Crystal & Space group & Method & Energy of formation from the elements within the RPA [eV/atom] & Cohesive energy in the random-phase approximation [eV/atom] \\
\hline
Ir₄GaAl₂ & I4/mmm, #139 & the RPA on formation and cohesion (on r2SCAN's orbitals) & -0.61 & 6.06 \\